Formula & Case & Functional & Remark & Coating-induced spin moment change of the ferromagnetic slab [μB per molecule] \\
\hline
Co(0001) (clean surface) & ordered monolayer of the phosphonic acid C10H6F17O3P (R-PO(OH)2 → RPO3H* + ½ H2, R = 1H,1H,2H,2H-perfluorodecyl), Γ = 2.72 molecules nm⁻², 1/cell & optB88-vdW on rev-vdW-DF2 geometries & not checked against measurements; uncertain by about 0.2 μB & -0.1 \\
Ni(111) (clean surface) & ordered monolayer of the thiol C12H26S (R-SH → RS* + ½ H2, R = dodecyl), Γ = 5.5 molecules nm⁻², 2/cell & rev-vdW-DF2 & not checked against measurements; uncertain by about 0.2 μB; not fully relaxed & -0.3 \\